DFT results

1. hexagonal GaN, arsenic substituting for gallium (AsGa), charge +1, spin 1/2, about C3v symmetry, nucleus: Ga with 4 N at 1.93 to 1.99 Å, 5.17 Å from the atom with the most spin, mean of 3 alike: DD-PBE0 on HSE06 geometries (remark: this charge is never the stable one; the isotropic part lacks core polarization) ⁶⁹Ga isotropic hyperfine coupling 31.4 MHz, Ga-69 dipolar hyperfine constant A_dip (A∥ = A_iso + 2A_dip) 3.64 MHz